We ran transition-state theory on r²SCAN+rVV10 (no better than guessing on published processes) on the initial uptake of (tert-butylimido)tris(dimethylamido)tantalum after the inhibitor aniline (100 Pa; a full layer wherever it stays) on bare Ru(0001) versus amorphous SiO2 with 4.1 OH per nm² (precursor at 10 Pa) (remark: this method missed its lab check on sticking probabilities; first steps on ideal surfaces, not a film's selectivity; one patch of a glass that a learned potential made; the slab has a lower form; this approach missed its lab check on selectivity; uptake on Ru(0001) is rough) and found that its log10 of the uptake rate on Ru(0001) over that on SiO2 (150 °C) is -4.3, its log10 of the uptake rate on Ru(0001) over that on SiO2 (250 °C) is -5.6 and its log10 of the uptake rate on Ru(0001) over that on SiO2 (350 °C) is -6.3.